First-principles data

| Crystal | Space group | Theory | Frequency of the most intense IR-active phonon [cm-1] | Integrated intensity of the strongest infrared absorption band [km/mol] | Total IR intensity [km/mol] | Frequency of the highest polar LO mode [cm-1] |
|---|---|---|---|---|---|---|
| GdO3V | P-1 | r²SCAN+U and HSE06 | 364 | 1111 | 4835 | 691 |
| langasite-type Ba3O14P2TeZn3 | - | r²SCAN | 992 | 2397 | 13633 | 1099 |
| HfF4 | P42/m | r²SCAN | 482 | 319 | 1871 | 648 |
| AlMo3O14Sr6 | C2 | r²SCAN+U and HSE06 | 628 | 4150 | 27246 | 780 |
| AgF6Sn | P-1 | PBEsol+U | 493 | 609 | 2000 | 627 |
| BCBF | Cm | r²SCAN | 1222 | 1066 | 4320 | 1324 |
| CsC2AsH6Se2 | C2/c | r²SCAN | 324 | 172 | 622 | 3131 |
| AlBiS3 | P21/c | r²SCAN+rVV10 and r²SCAN | 411 | 614 | 2996 | 461 |
| indium monosulfide | P-6m2 | r²SCAN+rVV10 and r²SCAN | 256 | 441 | 521 | 316 |
| Ga8O5(BO4)(BO3)3 | Cm | r²SCAN | 1316 | 3122 | 23818 | 1393 |
| AgC2FeO6 | R-3 | r²SCAN+U and HSE06 | 1379 | 8792 | 11346 | 1558 |
| FeGa2O12P3 | C2 | r²SCAN+U and HSE06 | 1043 | 2528 | 14439 | 1191 |
| orthorhombic lithium thioindate | - | r²SCAN | 312 | 201 | 1344 | 410 |
| Mg2Mn3O8 | C2/m | r²SCAN+U and HSE06 | 457 | 2237 | 11479 | 759 |
| BaOSnTe | Pnma | r²SCAN+rVV10 and r²SCAN | 535 | 541 | 2273 | 576 |
| AlBi2FeO6 | R3 | r²SCAN+U and HSE06 | 136 | 2131 | 11325 | 707 |
| Ba2LaAlS5 | Cmc21 | r²SCAN+rVV10 and r²SCAN | 205 | 633 | 3801 | 504 |
| AlBa4O8Sb | Cmmm | r²SCAN | 307 | 1605 | 10572 | 640 |
| BGd3O9W | P63 | r²SCAN and HSE06 | 1328 | 2435 | 13358 | 1367 |
| BaFe2O14P4 | P-1 | r²SCAN+U and HSE06 | 1053 | 2395 | 18852 | 1275 |
| zirconium tungsten molybdate | P3m1 | r²SCAN+rVV10 and r²SCAN | 756 | 7702 | 14471 | 1039 |
| Cs2KAl3F12 | R-3m | r²SCAN | 539 | 1484 | 5112 | 788 |
| AlO6PtTa | P42nm | r²SCAN | 562 | 2754 | 9845 | 830 |
| Yb2Sn2O7 | Fd-3m | r²SCAN and HSE06 | 350 | 3819 | 7650 | 705 |